Calculated properties

(110) monoclinic ordered AgAlTe0.5Se1.5 surface (space group C2, no. 5), Ag termination above Se, from the bulk band edges
functional: r2SCAN+rVV10
VBM depth below vacuum: 5.6 eV

3R-WSe2, W self-interstitial (W_i), optimal growth conditions for forming the defect
functional: r2SCAN+rVV10 with HSE06 band edges
remark: further charges may be stable
defect formation energy with EF halfway between the VBM and CBM: 5.44 eV

α-quartz SiO2, S–O complex (S_O–O_i)
functional: HSE06
remark: S_O–O_i(+2) has rearranged away from the named sites; the host may rearrange around S_O–O_i(+2); S_O(+2) may not be converged; the host may rearrange around S_O(+2)
pairing energy (p-type limit, EF = Ev, energy cost of separating the pair): 3.28 eV

tetragonal ordered Mg0.5Hg0.5SnAs2 (space group I-4, no. 82), C substituting for As (CAs), optimal growth conditions for forming the defect
functional: r2SCAN+rVV10 with HSE06 band edges
defect formation energy at the valence band maximum (q = 0): 3.34 eV
defect formation energy at the valence band maximum (q = -1): 3.35 eV

Ba8Al10O5(BO3)12 (space group P-1), (010) surface, ending in half a plane of Ba2O2 over half a plane of Ba2O2 and B, from the bulk band edges
functional: HSE06
VBM depth below vacuum: 5.6 eV

(001) monoclinic NiPt surface (space group C2/m, no. 12), Ni termination above Pt
functional: r2SCAN
Ni magnetic moment (topmost sites, within atomic spheres): 1.08 μ_B
Pt magnetic moment (topmost sites, within atomic spheres): 0.35 μ_B

triclinic Pr2MoB2O9 (space group P-1, no. 2), O monovacancy (VO), 2i site at (0.36, 0.06, 0.38)
functional: HSE06
remark: further charges may be stable; 4f levels left out
charge-state transition level (2+/+) referenced to the VBM: 2.10 eV
charge-state transition level (2+/+) under the CBM: 2.64 eV
charge-state transition level (+/0) referenced to the VBM: 3.33 eV
charge-state transition level (+/0) under the CBM: 1.40 eV

α-Al2O3 (space group R-3c, no. 167), C–Ca complex (CAl–CaAl)
functional: PBE0
remark: the host may rearrange around C_Al–Ca_Al(+2)
pairing energy (C_Al^{+} + Ca_Al^{+} -> (C_Al–Ca_Al)^{2+}, energy cost of separating the pair): 1.19 eV